r2SCAN+rVV10 predicts that bare Cu(110) following sulfur adsorption, 1.4 × 10¹⁴ cm⁻² S added (0.72 nm² cell) (remark: from a provisional projection) has a pre-modification mean ICOHP of the Cu-Cu back bonds that survive, at surface Cu that becomes bonded to 1 added S of -0.90 eV and a mean ICOHP of the intact Cu–Cu back bonds after modification, for surface Cu bonded to 1 added S of -0.82 eV.